DFT results

Task: estimate the r2SCAN with half a core hole result for an O atom (neighbours Ga at 1.83 Å (which has 4 O), Ga at 1.83 Å (4 O), In at 2.11 Å (6 O)) in non-crystalline In-Ga oxide of metal composition In:Ga = 1:1 (non-defective cell, melt-quench realization 1, spectrum broadened by 1 eV, photon energies calibrated using the experimental ZnO peak) (remark: such values missed their lab check; a learned potential made the glass).
Answer: O K-edge absorption onset at a cross section of 0.25 Mb 532.90 eV, O K-edge absorption centroid position in the 528–548 eV window 539.08 eV and E_peak of the O K-edge absorption (single peak) 535.2 eV

Task: estimate the LAK on r2SCAN geometries result for an O atom (bonded to 1 In, 1 Ga and 2 Zn; 3.88 Å from the defect) at interstitial H (charge +1; as a hydroxyl; nearest metals In at 2.5 Å, In at 2.7 Å, In at 2.7 Å, In at 2.7 Å and Zn at 2.7 Å) in amorphous In-Ga-Zn oxide (In:Ga:Zn = 2:2:1) (remark: such values missed their lab check; a learned potential made the glass; includes a lasting rearrangement of the glass).
Answer: ¹⁷O quadrupolar coupling constant C_Q 3.13 MHz

Task: estimate the transition-state theory on optB88-vdW//r2SCAN+rVV10 (no better than guessing on published processes) result for the initial uptake of HfCl4 after the inhibitor (dimethylamino)trimethylsilane (100 Pa; a full layer wherever it stays) on OH-terminated Cu₂O(100) (5.6 bridging groups per nm², a model for native Cu oxide) relative to OH-terminated amorphous SiO₂ (4.1 groups per nm²) (P_prec = 10 Pa) (remark: r2SCAN+rVV10 missed its lab check on sticking probabilities; first steps on ideal surfaces, not a film's selectivity; one patch of a glass that a learned potential made; the limits are for a further step that takes 1 s or no time; the slab has a lower form; this approach missed its lab check on selectivity; uptake on SiO2 may be too high; uptake on oxidised Cu is rough).
Answer: lower limit of log10 of the uptake rate on oxidized Cu over that on SiO₂ at 150 °C -8.2, lower limit of log10 of the uptake rate on oxidized Cu over that on SiO₂ at 250 °C -6.0, upper limit of log10 of the uptake rate on oxidised Cu over that on SiO₂ at 150 °C -3.8 and upper limit of log10 of the uptake rate on oxidised Cu over that on SiO₂ at 250 °C -3.2

Q: What does r2SCAN+rVV10 give for Gd-doped wurtzite Al₀.₆₇Sc₀.₃₃N with Gd on 2.08% of cation sites (fully relaxed, single Al₃₁Sc₁₆GdN₄₈ SQS)?
A: The cell volume normalized per cation site is 23.28 Å3, the unit-cell c/a ratio is 1.527 and the mean wurtzite internal parameter u is 0.3960.

Q: What does PBE0-D3(BJ)//ωB97X-D3(BJ) give for gaseous Ni(MeCp)2 (name: bis(methylcyclopentadienyl)nickel)?
A: The vertical ionisation energy (VIE) is 6.47 eV and the adiabatic ionization energy (AIE) is 6.15 eV.

Q: What does DFT-PBEsol give for the asymmetric 61.9° grain boundary (1 -5 5)/(-7 -1 1) (Σ17) in L12 Al3Sc (remark: not checked against measurements; may depend on the cell's size)?
A: The grain boundary energy per unit area is 0.8 J/m².

Q: What does rev-vdW-DF2//PBE0-D3(BJ) give for the gas-phase reaction Ru(CH2CHCH2)2(cod) → Ru(CH2CHCH2)(cod) + CH2CHCH2 (cod: 1,5-cyclooctadiene) (remark: not checked against measurements)?
A: The molar reaction enthalpy at 298 K is 254.5 kJ/mol.

Task: estimate the LAK + Landauer transport result for the 34.3° [110] (-6 6 5)/(1 -1 -3) asymmetric tilt grain boundary in CsCl-type RuAl (remark: the same calculation in r2SCAN missed its lab check on pure metals' clean boundaries).
Answer: specific resistance 1.53 fΩ m², average reflection probability R for electrons incident from the (-6 6 5) grain 68.0 %, average reflection probability R for electrons incident from the (1 -1 -3) grain 66.7 % and area-normalized Landauer conductance 0.4412 ×10¹⁵ S/m²

Q: What does PBEsol ΔSCF on r2SCAN+rVV10 geometries give for a Cl atom (in Cl4Mo; bonded to Mo, and to 3 Mo of the surface; one of 2 alike) of the adsorbed product of the step MoCl5 → MoCl4* + Cl* on bare (110)-oriented molybdenum surface (surface coverage 0.89 nm⁻²) (remark: its lab check passed, but had no case like this; the product may have lower forms)?
A: The Cl 2p3/2 binding energy (referenced to the Fermi level, calibrated to one measured line) is 199.51 eV.

Task: estimate the scalar-relativistic PBE0 result for a pair of neutral H and Hf atoms in vacuum (lowest state found, impact parameter b = 0, vs. E_cm) (remark: not checked against measurements; lacks spin-orbit coupling, which matters here).
Answer: distance of closest approach r_0 at E = 1 eV 1.244 Å, distance of closest approach r_0 at E = 3 eV 1.155 Å, distance of closest approach r_0 at E = 10 eV 0.977 Å, distance of closest approach r_0 at E = 30 eV 0.764 Å and distance of closest approach r_0 at E = 100 eV 0.540 Å

Q: What does rev-vdW-DF2 give for BN adsorbate on Si-terminated RhSi(011) with the MnP structure (lattice axes b < a < c)?
A: The shortest B-Rh distance (adsorbate B, surface Rh) is 2.03 Å, the shortest N-Si distance (adsorbate N, surface Si) is 1.74 Å and the intra-adsorbate B–N bond length is 1.33 Å.

Q: What does DFT (r2SCAN) give for a dangling-bond center on nitrogen bonded to two silicon atoms in the interfacial region of SiO₂ on Si₃N₄ (within non-crystalline Si₃N₄, 2.9 Å from interface no. 2) (remark: one site in one model; the same calculation in HSE06 missed its lab check)?
A: The thermodynamic transition level ε(0/-1) relative to the valence band maximum of amorphous Si₃N₄ is 0.74 eV.

Task: estimate the PBEsol + Boltzmann transport result for D022 Al3Ti(112) with one adsorbed N atom per cell (A = 110 Å² per surface cell) (remark: the same calculation in r2SCAN missed its lab check on pure metals).
Answer: diffusivity of surface scattering, 1 - p (0 if perfectly specular) 0.883, direction-averaged (ρ − ρ_bulk)·d per surface of a thick film 22.26 μΩ cm nm, Δρ·d per surface, thick-film limit, I ∥ [11-1] 25.83 μΩ cm nm, Δρ·d per surface, thick-film limit, I ∥ [1-10] 18.71 μΩ cm nm, diffuse electron scattering cross section per defect 18.5 Å² and ρt (defective) − ρt (clean), scaled to an areal defect density of 1 nm⁻² 4.68 μΩ cm nm

Task: estimate the RPBE + transition-state theory with a kT/h prefactor result for regular Ga–O bond near the interface between amorphous InGaZnO₄ and amorphous HfO₂ on top of it (1.4 Å into the amorphous InGaZnO4 from interface 1, total charge 0, reaction: among the atoms of Ga-O + H2, a step that breaks Ga-H, Ga-H and O-H and forms Ga-H, Ga-H and O-H) (remark: one path at one site in one model; a more direct path may be much lower; not checked against measurements).
Answer: log10 k_f (k_f in s⁻¹, ZPE-corrected) at 125 °C 3.5, log10 k_f (k_f in s⁻¹, ZPE-corrected) at 400 °C 7.6, log10 of the reverse-reaction rate per second with zero-point vibrational energy correction, 125 °C -1.8 and log10 of the reverse-reaction rate per second with zero-point vibrational energy correction, 400 °C 4.4

Task: estimate the HSE06 on r2SCAN geometries result for an In atom (bonded to 6 O; 3.04 Å from the defect) at interstitial H (charge +1; as a hydroxyl; nearest metals In at 2.5 Å, In at 2.7 Å, In at 2.7 Å, In at 2.9 Å and In at 3.0 Å) in non-crystalline In-Ga oxide of metal composition In:Ga = 3:1 (remark: such values missed their lab check, which had only other elements; a learned potential made the glass; includes a lasting rearrangement of the glass).
Answer: QCC C_Q for In-115 -97 MHz

Q: What does DFT (r2SCAN) give for an interstitial O₂ molecule in 3:1:2 amorphous In-Ga-Zn oxide (ratio In:Ga:Zn) (void-edge site that at charge 0 holds triplet O₂ bound end-on to Zn, O–Zn = 2.45 Å, distal O not bonded to a metal) (remark: a learned potential made the glass; not checked against measurements, and a related check on crystals missed; one site in one model; includes a lasting rearrangement of the glass)?
A: The defect correlation energy U_eff is -0.09 eV.

Task: estimate the rev-vdW-DF2 result for substitutional Ni at the Cu site 1.0 Å below the Al-terminated θ-CuAl₂(001) surface.
Answer: Ni height above the topmost atoms of the clean surface -1.09 Å, off-site displacement of Ni 0.12 Å, shortest Ni–Al distance 2.42 Å, shortest Ni–Cu distance 2.43 Å, AIM atomic charge q_Ni -2.78 e and maximum relaxation distance of any host atom 0.13 Å

Q: What does DFT (r2SCAN) give for an In atom (bonded to 5 O; 3.16 Å from the defect) at interstitial H (charge -1; as H on metal; nearest metals Zn at 1.7 Å, In at 2.1 Å, Zn at 2.3 Å, Ga at 2.6 Å and In at 3.2 Å) in amorphous indium gallium zinc oxide with an atomic ratio of In:Ga:Zn = 1:1:2 (remark: not checked against measurements; a learned potential made the glass; usually not the lowest form at this charge; without the cell's charged background, about 0.2 eV higher per unit of positive charge; with the core hole its sign may differ)?
A: The In 1s binding energy shift without final-state effects, relative to the In average in the defect-free film is -0.28 eV and the defect-induced initial-state shift in the In 1s binding energy of the same atom is -0.04 eV.

Task: estimate the LAK on r2SCAN geometries result for an O atom (bonded to 1 In and 3 Zn; 3.91 Å from the defect) at interstitial H (charge -1; as a hydroxyl; nearest metals Zn at 2.3 Å, Zn at 2.3 Å, In at 2.5 Å, Zn at 2.6 Å and Zn at 2.6 Å) in amorphous In-Zn oxide (In:Zn = 1:5) (remark: such values missed their lab check; a learned potential made the glass; it may ionize in a larger cell; metals trap two of the electrons, and in HSE06 such forms are almost never as stable as charge +1; includes a lasting rearrangement of the glass; the sign means little, as η is near 1).
Answer: ¹⁷O quadrupolar coupling constant C_Q -1.32 MHz

Q: What does PBEsol on HSE06 geometries give for F on O's site next to a vacancy of Sn in rutile SnO2 in P42/mnm (charge -2, spin 1/2, about C1 symmetry, nucleus: Sn with 6 O at 1.97 to 2.10 Å, 5.05 Å from the atom with the most spin) (remark: the isotropic part lacks core polarization)?
A: The ¹¹⁹Sn isotropic hyperfine parameter is 51.2 MHz and the anisotropic part (A∥ − a)/2 of the ¹¹⁹Sn hyperfine interaction is -0.72 MHz.

Task: estimate the B3LYP-D4/C-PCM result for the first TS on the Si–O cleavage pathway for attack of HF together with H₃O⁺ on the SiO₂ model cluster SiF₃-OSi(OH)₃ in water (3 further explicit waters, etchant at 1 mol/L, its parts already together, associative path; at this point: Si-F forms).
Answer: length of the Si–O bond to the leaving group 1.586 Å, imaginary frequency magnitude 52 cm^-1, forming Si–F bond distance 2.480 Å and angle between the incoming and leaving groups at the reaction center 80 °

Task: estimate the DFT-PBEsol result for the band of the scissor of AsH2 bonded to Si (one mode per cell) at the reacting site after the step AsH3(g) → AsH2* + H* (at the two atoms of one dimer (bare Si and bare Ge)) on bare silicon (001) surface with a 2×1 reconstruction (cell area 2.4 nm²) (remark: not checked against measurements; the product may have lower forms).
Answer: IR intensity per cell from the dynamic dipole normal to the surface 0.3 km/mol

Task: estimate the PBE0-D3(BJ)/SMD//B3LYP-D4 result for the aqueous cleavage of the Sc-O bond of Sc(OH)2(H2O)-OSc(OH)2(H2O) (a cluster model of Sc2O3) by HF2⁻ (3 further explicit waters, etchant at 1 mol/L, a path on which the metal first binds the new group) (remark: this method missed its lab check; includes the metal's uptake of water; the metal may hold too few waters; forms with a further bridge, which can be much lower, were left out).
Answer: G(INT3) − G(separated reactants) at 25 °C with the bond intact and a new non-water group bound to the metal -88.0 kJ/mol, ΔG‡ of TS4 (Sc–O bond scission) measured from the separated reactants at 25 °C -69.3 kJ/mol and G(product complex) − G(separated reactants) at 25 °C -78.0 kJ/mol

Q: What does CCSD(T)//ωB97X-D3(BJ) give for the gas-phase ion-pair formation e⁻ + GeMe(NMe2) → GeMe⁺ + NMe2⁻ + e⁻ (remark: not checked against measurements)?
A: The reaction threshold energy from thermochemistry at 0 K is 9.89 eV.